BEEF-vdW predicts that a K-on-Ba substitution (K_Ba) (5-fold site) in Al6Ba5 (space group P-6m2, no. 187) (site fraction 1/15) (remark: doubtful: it includes the strain energy of another functional's geometry) has a substitution energy E_sub of 0.98 eV.
HSE06 gives a Sb-on-Sn substitution (Sb_Sn) in SnIn2Ba5 (space group Fmmm, no. 69) (site fraction 1/4) a substitution energy E_sub of -1.20 eV.
HSE06 predicts that a Li-on-Zn substitution (Li_Zn) in Zn2Mg2CsAs3 (space group Pmmm, no. 47) (site fraction 1/8) (remark: doubtful: it includes the strain energy of another functional's geometry) has a substitution energy E_sub of 0.22 eV.
r2SCAN gives a P-on-Sb substitution (P_Sb) in KB2SbO6 (space group R-3, no. 148) (site fraction 1/4) (remark: doubtful: two programs disagree under PBEsol) a substitution energy E_sub of -0.47 eV.
HSE06 gives a P-on-Te substitution (P_Te) in nickel(II) telluride (space group R3m, no. 160) (site fraction 1/15) a substitution energy E_sub of 0.28 eV.
MACE-MPA-0 (machine-learned potential) predicts that an As-on-S substitution (As_S) in Al2SSe2 (space group I4_1md, no. 109) (site fraction 1/6) has a substitution energy E_sub of 2.10 eV.
HSE06 predicts that a Ca-on-Ag substitution (Ca_Ag) in orthorhombic silver aluminate (site fraction 1/8) has a substitution energy E_sub of -4.23 eV.
r2SCAN predicts that Pd substituting for Pt (next to 6 Te) in Pt2Te3 (space group R-3m) (1 in 16) has a substitution energy E_sub of 0.36 eV.
PBEsol predicts that Ge substituting for Cd in zinc-blende CdTe (space group F-43m) (1 in 16) has a substitution energy E_sub of 1.37 eV.
HSE06 gives a Co-on-In substitution (Co_In) (site 1 of 2) in In3Te4 (space group R-3m, no. 166) (site fraction 1/12) (remark: doubtful: it includes the strain energy of another functional's geometry) a substitution energy E_sub of 1.37 eV.
r2SCAN+SOC predicts that a Zr-on-Ta substitution (Zr_Ta) (site 2 of 2) in MoVTa4C4 (space group P-1, no. 2) (site fraction 1/12) (remark: doubtful: it includes the strain energy of another functional's geometry) has a substitution energy E_sub of -0.14 eV.
MACE-MPA-0 (machine-learned potential) predicts that an Au-on-Si substitution (Au_Si) in trinickel silicide (space group Pm-3m, no. 221) (site fraction 1/8) has a substitution energy E_sub of 2.36 eV.